Calculations on Ti2WMoCo8 (space group P3m1) (+1.8% shear strain between [0001] and [1-100]) with r²SCAN (remark: doubtful) yield a mean distance to the nearest neighbour of 2.441 Å, a shortest distance from Co to its first shell of neighbours of 2.312 Å and a longest distance from Co to its first shell of neighbours of 2.403 Å.

Calculations on Co2PtPd (space group P4/mmm, No. 123) with EAM (force field) yield a shear modulus (Hill average) of 65.30 GPa, a Young's modulus (Hill average) of 177.4 GPa, an elastic constant C11 of 315.3 GPa, an elastic constant C12 of 135.0 GPa, an elastic constant C13 of 185.0 GPa and an elastic constant C33 of 238.3 GPa.

With r²SCAN, we obtain for BaCdTiSe4 (space group P2_1/m, No. 11) a density of 4.950 g/cm³, a mean distance to the nearest neighbour of 2.550 Å, a lattice constant a of 6.413 Å, a lattice constant b of 7.553 Å, a lattice constant c of 8.774 Å and a β of the conventional cell of 104.4 °.

Calculations on Ba2CuPd3Zn4 (space group C222, No. 21) (uniaxial [100] strain of +1%) with HSE06 yield a calculated band gap of 0.00 eV.

With PBEsol, we obtain for Fe6GaGe (space group P4/mmm) (-1.5% biaxial strain in the (001) plane) a volume of 11.5 Å³/atom.

With PBEsol, we obtain for Ba3Zn2Sn4 (space group C2/m, No. 12) a formation energy of -0.59 eV/atom.

Calculations on In6WO12 (space group R-3, No. 148) (under biaxial strain of +2.4% in the (10-10) plane) with MS1 yield a calculated band gap of 2.26 eV.

Calculations on Cr6AlP (space group Pm-3, No. 200) with r²SCAN+rVV10 yield a calculated band gap of 0.00 eV.